LaAuGa2 (R-3m), +3% equibiaxial strain in (0001) by HSE06 → lowest zone-center optical phonon frequency (negative if imaginary) 69.18 1/cm
Cs4ClBr3 (Pm-3m) by PBEsol → lowest zone-center optical phonon frequency (negative if imaginary) 24.80 1/cm, mean high-frequency relative permittivity 2.613, mean long-wavelength refractive index 1.617, optical anisotropy Δn (n_e − n_o) 0.000
CsNaS (P42/mmc) by PET-OMAD-S (machine-learned potential) → lowest zone-center optical phonon frequency (negative if imaginary) -98.92 1/cm
Al2PSb (R3m), +1.5% uniaxial strain parallel to [0001] by HSE06 → lowest zone-center optical phonon frequency (negative if imaginary) 48.64 1/cm
Ga3Al2N4P (Cm), +2% equibiaxial strain in (010) by PBEsol → lowest zone-center optical phonon frequency (negative if imaginary) 103.9 1/cm
HfPt8 (I4/mmm) by SevenNet-0 (machine-learned potential) → lowest zone-center optical phonon frequency (negative if imaginary) 38.33 1/cm
In2Ga2As3Sb (P3m1), +0.8% uniaxial strain parallel to [1-100] by PET-OMAD-S (machine-learned potential) → lowest zone-center optical phonon frequency (negative if imaginary) 28.93 1/cm
NbTaW4 (Cmmm) by PBEsol → lowest zone-center optical phonon frequency (negative if imaginary) 147.7 1/cm, electron-phonon coupling parameter 0.158, electron mean free path λ (300 K) 28.48 nm
CaCdAsCl (R-3m), at the lattice parameters of CaZnAsCl by PET-OMAD-S+D3(BJ) (machine-learned potential) → lowest zone-center optical phonon frequency (negative if imaginary) 59.55 1/cm
BeCu2GeTe4 (I-42m) by PET-OMAD-S (machine-learned potential) → lowest zone-center optical phonon frequency (negative if imaginary) 63.12 1/cm
LaAuSb2 (P4/nmm) by PET-OMat-S (machine-learned potential) → lowest zone-center optical phonon frequency (negative if imaginary) 37.01 1/cm
LiZrCu4 (F-43m), under +4.5% shear between [110] and [001] by HSE06 → lowest zone-center optical phonon frequency (negative if imaginary) 97.92 1/cm
RbCeS2 (R-3m) by PBEsol → lowest zone-center optical phonon frequency (negative if imaginary) 71.05 1/cm
Fr2WOCl5 (I4mm), at 8 GPa by r2SCAN → lowest zone-center optical phonon frequency (negative if imaginary) 51.10 1/cm
LiScNiSi (F-43m) by PBEsol → lowest zone-center optical phonon frequency (negative if imaginary) 216.5 1/cm, optical anisotropy Δn (n_e − n_o) 0.000
Ta2NbRuN4 (Pmm2) by PBEsol → lowest zone-center optical phonon frequency (negative if imaginary) -215.2 1/cm
MgHg3S2Te2 (R3m), -2% biaxial strain in the (0001) plane by r2SCAN → lowest zone-center optical phonon frequency (negative if imaginary) 16.78 1/cm
KLiGeF6 (P312) by r²SCAN+D3(BJ)-ATM → lowest zone-center optical phonon frequency (negative if imaginary) 92.64 1/cm, mean high-frequency relative permittivity 1.864, mean long-wavelength refractive index 1.365, optical anisotropy Δn (n_e − n_o) -0.012
LiSnAs (R-3m), -1% equibiaxial strain in (10-10) by SOGGA → lowest zone-center optical phonon frequency (negative if imaginary) 67.17 1/cm
AgInTe2O8 (C2/m), +1.5% biaxial strain in the (001) plane by r2SCAN → lowest zone-center optical phonon frequency (negative if imaginary) 52.04 1/cm
BaLaAg2Sb2 (P-3m1) by PET-MAD-S 1.6 (machine-learned potential) → lowest zone-center optical phonon frequency (negative if imaginary) 36.86 1/cm
KSmSe2 (R-3m) by PET-OMat-S (machine-learned potential) → lowest zone-center optical phonon frequency (negative if imaginary) 86.54 1/cm
Cu2TeS (Cmc21) by PBEsol → lowest zone-center optical phonon frequency (negative if imaginary) 38.43 1/cm
chalcopyrite magnesium silicon arsenide by r²SCAN+D3(BJ)-ATM → lowest zone-center optical phonon frequency (negative if imaginary) 84.43 1/cm, mean high-frequency relative permittivity 8.654, mean long-wavelength refractive index 2.942
InGaAl2P4 (P-42m), +2.4% uniaxial strain parallel to [001] by PBEsol → lowest zone-center optical phonon frequency (negative if imaginary) 77.31 1/cm
Nb5Ni (Cmmm), at 5 GPa by r2SCAN → lowest zone-center optical phonon frequency (negative if imaginary) 100.3 1/cm
NbRh2Hg (I4/mmm) by HSE06 → lowest zone-center optical phonon frequency (negative if imaginary) 96.20 1/cm
Ba2HfPdO6 (Fm-3m) by BEEF-vdW → lowest zone-center optical phonon frequency (negative if imaginary) 98.93 1/cm
Co2FePd5 (I4/mmm) by r2SCAN → lowest zone-center optical phonon frequency (negative if imaginary) 97.91 1/cm
AgAuCl4 (C2/c), +1% biaxial strain in the (001) plane by HSE06+D3(BJ) → lowest zone-center optical phonon frequency (negative if imaginary) 26.84 1/cm
PdAs2 (Pnnm) by PBEsol → lowest zone-center optical phonon frequency (negative if imaginary) 96.26 1/cm, electron-phonon coupling parameter 0.232, electron mean free path λ (300 K) 15.15 nm
Zn2HfO4 (Pbam) by PBEsol → lowest zone-center optical phonon frequency (negative if imaginary) 45.82 1/cm, mean high-frequency relative permittivity 4.708, lattice thermal conductivity (κ_xx + κ_yy + κ_zz)/3 at 300 K 7.938 W/m·K, directionally averaged lattice thermal conductivity at 300 K without isotope scattering 8.022 W/m·K, mean long-wavelength refractive index 2.170